Calculated properties

RhIrW2 (No. 65) / LDA / average DOS within approximately ±0.2 eV of the Fermi level: 0.496 states/eV per atom
NbAuAl (P-6m2) / r²SCAN / average DOS within approximately ±0.2 eV of the Fermi level: 0.597 states/eV per atom / Fermi-surface average of vF: 2.888 10⁵ m/s / polarization-averaged intraband plasma energy: 3.034 eV / in-plane Drude plasma frequency: 3.149 eV / free-carrier plasma energy in the c direction: 2.789 eV / product of resistivity and electron mean free path, averaged over directions: 16.82 10⁻¹⁶ Ω m²
ZrY3N4 (No. 65) / rev-vdW-DF2 / average DOS within approximately ±0.2 eV of the Fermi level: 0.147 states/eV per atom
CdCuOS (P4/nmm), +1.5% biaxial strain in the (100) plane, other dimensions held / optB88-vdW / average DOS within approximately ±0.2 eV of the Fermi level: 0.334 states/eV per atom / strain energy per atom: 2.814 meV/atom / mean in-plane stress σ∥ (positive = tensile): 1.788 GPa
Ga2AuPt3Mg4 (No. 5) / HSE12s / average DOS within approximately ±0.2 eV of the Fermi level: 0.278 states/eV per atom
WTi (No. 139) / r2SCAN+SOC / average DOS within approximately ±0.2 eV of the Fermi level: 1.310 states/eV per atom
IrCoGe2Si2 (No. 166) / r2SCAN+rVV10 / average DOS within approximately ±0.2 eV of the Fermi level: 0.357 states/eV per atom
Al7AgY2 (No. 115) / GGA-PBEsol / average DOS within approximately ±0.2 eV of the Fermi level: 0.397 states/eV per atom / G_VRH: 29.15 GPa / Young's modulus (Voigt–Reuss–Hill average): 78.11 GPa / elastic stiffness constant C11: 113.2 GPa / elastic stiffness constant C12: 62.90 GPa / elastic stiffness constant C13: 60.44 GPa
Nb3CrC4 (Pm-3m) / r2SCAN+SOC / average DOS within approximately ±0.2 eV of the Fermi level: 0.305 states/eV per atom / maximum atom-resolved spin moment: 2.521 μ_B / max. abs. orbital moment on a single atom: 0.013 μ_B
Ir3In2Al (P4/mmm) / r2SCAN+SOC / average DOS within approximately ±0.2 eV of the Fermi level: 0.307 states/eV per atom
Ti3Ta2Zr (No. 123) / HSE03 / average DOS within approximately ±0.2 eV of the Fermi level: 1.121 states/eV per atom
PtIrWV (No. 47), using the VWIrNi cell parameters / r²SCAN / average DOS within approximately ±0.2 eV of the Fermi level: 0.449 states/eV per atom / Fermi-surface average of vF: 6.496 10⁵ m/s / polarization-averaged intraband plasma energy: 6.686 eV / product of resistivity and electron mean free path, averaged over directions: 8.282 10⁻¹⁶ Ω m²
NiPSe (Pmn21) / r2SCAN+rVV10 / average DOS within approximately ±0.2 eV of the Fermi level: 0.548 states/eV per atom
PtGe (platinum monogermanide) (No. 156), using the SnGe cell parameters / r²SCAN / average DOS within approximately ±0.2 eV of the Fermi level: 0.741 states/eV per atom
CuAuLaCa (No. 216) / SCAN / average DOS within approximately ±0.2 eV of the Fermi level: 0.656 states/eV per atom / Fermi-surface average of vF: 5.067 10⁵ m/s
BaSrCu3O5 (Amm2), -3% biaxial strain in the (001) plane / GGA-PBEsol / average DOS within approximately ±0.2 eV of the Fermi level: 0.311 states/eV per atom / strain energy per atom: 12.58 meV/atom / mean in-plane stress σ∥ (positive = tensile): -4.769 GPa
NiAs-type aluminum arsenide, (0001) biaxial strain, ε = +2.4% / LDA / average DOS within approximately ±0.2 eV of the Fermi level: 0.167 states/eV per atom / Fermi-surface average of vF: 7.485 10⁵ m/s / strain energy per atom: 9.243 meV/atom / mean in-plane stress σ∥ (positive = tensile): 3.759 GPa
CdPt3 (No. 187) / r²SCAN / average DOS within approximately ±0.2 eV of the Fermi level: 1.023 states/eV per atom / Fermi-surface average of vF: 4.007 10⁵ m/s / polarization-averaged intraband plasma energy: 6.472 eV / in-plane Drude plasma frequency: 6.978 eV / free-carrier plasma energy in the c direction: 5.318 eV / product of resistivity and electron mean free path, averaged over directions: 6.697 10⁻¹⁶ Ω m²
CrSc2N3 (No. 139), using the Sc2TiN3 cell parameters / MN15-L / average DOS within approximately ±0.2 eV of the Fermi level: 0.105 states/eV per atom / spin polarization P close to the Fermi level: 100 % / maximum atom-resolved spin moment: 3.153 μ_B
TiTe (titanium monotelluride) (No. 187) / revTPSS / average DOS within approximately ±0.2 eV of the Fermi level: 0.301 states/eV per atom / Fermi-surface average of vF: 2.126 10⁵ m/s
HfMgSb (No. 129) / WC / average DOS within approximately ±0.2 eV of the Fermi level: 0.297 states/eV per atom
Ni2ZrP2 (No. 139), (100) biaxial strain, ε = -0.5% / r2SCAN+rVV10 / average DOS within approximately ±0.2 eV of the Fermi level: 0.310 states/eV per atom / strain energy per atom: 0.673 meV/atom / mean in-plane stress σ∥ (positive = tensile): -1.837 GPa
Si4C3Ge (No. 215), at a pressure of 3 GPa / r²SCAN / average DOS within approximately ±0.2 eV of the Fermi level: 0.118 states/eV per atom
Ta2Se3 (No. 11), (100) biaxial strain, ε∥ = +2.4%, ε⊥ = 0 / mBEEF / average DOS within approximately ±0.2 eV of the Fermi level: 0.449 states/eV per atom
Bi2Cd2Mg (No. 164) / TASK / average DOS within approximately ±0.2 eV of the Fermi level: 0.094 states/eV per atom
Cd2CoSn (P63/mmc) / GGA-PBEsol / average DOS within approximately ±0.2 eV of the Fermi level: 0.356 states/eV per atom / G_VRH: 40.19 GPa / Young's modulus (Voigt–Reuss–Hill average): 106.3 GPa / elastic stiffness constant C11: 168.3 GPa / elastic stiffness constant C12: 106.5 GPa / elastic stiffness constant C13: 52.88 GPa
NbTiCN (No. 164), using the TiMoCN cell parameters / HSE / average DOS within approximately ±0.2 eV of the Fermi level: 0.268 states/eV per atom
Cr2InB (P63/mmc), on the lattice of Cr2AlB / HSE / average DOS within approximately ±0.2 eV of the Fermi level: 0.310 states/eV per atom / spin polarization P close to the Fermi level: -14.73 % / maximum atom-resolved spin moment: 0.646 μ_B
Rh3ScB2 (No. 191), using the YRh3B2 cell parameters / MS2 / average DOS within approximately ±0.2 eV of the Fermi level: 0.428 states/eV per atom
Ba2ScSnO6 (Fm-3m) / OFR2 / average DOS within approximately ±0.2 eV of the Fermi level: 0.790 states/eV per atom
AgPd2Mg (No. 123), using the MgPd2Zn cell parameters / r²SCAN / average DOS within approximately ±0.2 eV of the Fermi level: 0.226 states/eV per atom / Fermi-surface average of vF: 10.80 10⁵ m/s / polarization-averaged intraband plasma energy: 6.900 eV / in-plane Drude plasma frequency: 6.765 eV / free-carrier plasma energy in the c direction: 7.164 eV / product of resistivity and electron mean free path, averaged over directions: 11.43 10⁻¹⁶ Ω m²
Al2InNiAu2Ti3 (No. 38), using the Ti3Ir2NiInAl2 cell parameters / r²SCAN / average DOS within approximately ±0.2 eV of the Fermi level: 0.670 states/eV per atom